TiCoSi (P-62m, No. 189) was studied in DFT-HSE06, where its calculated band gap equals 0.00 eV. Within DFT-PBEsol, the (110) facet of FeCoPt (I4mm, No. 107) (3.8 Å film) is found to have a calculated band gap of 0.00 eV. Within DFT-HSE06, a film, in (100) orientation, of Ca2MgPt2 (about 9 Å thick, with Cd for the outermost Ca) is found to have a calculated band gap of 0.00 eV. Within HISS+SOC, the (10-10) surface of LaScNiP2 (P63mc) (10.4 Å film) is found to have a calculated band gap of 0.00 eV. Within DFT-HSE06, a (101) film of Nb5Ga3 (about 11 Å thick) is found to have a calculated band gap of 0.00 eV. The (10-10) facet of ScZrIn (P63/mmc, No. 194) (8.6 Å film) was studied in DFT-HSE06, where its calculated band gap equals 0.00 eV. Within DFT-PBEsol, the (100) facet of Pb4SnSe5 (C2/m, No. 12) (18.6 Å film) is found to have a calculated band gap of 0.26 eV. Within DFT-HSE06, Ca2Sn2SeS3 (I4/mmm, No. 139) is found to have a calculated band gap of 0.00 eV. Within DFT (LDA), the (100) surface of Fe5Pd7 (C2/m) (13.2 Å film) is found to have a calculated band gap of 0.00 eV. Ta6RhSb (P-4m2, No. 115) was studied in LAK, where its calculated band gap equals 0.00 eV. Within rev-vdW-DF2, the (11-20) facet of CaAuAs (P-6m2, No. 187) (6.5 Å film) is found to have a calculated band gap of 0.00 eV. Within r2SCAN+D3(BJ), In2BP3 (I-4m2) is found to have a calculated band gap of 0.56 eV.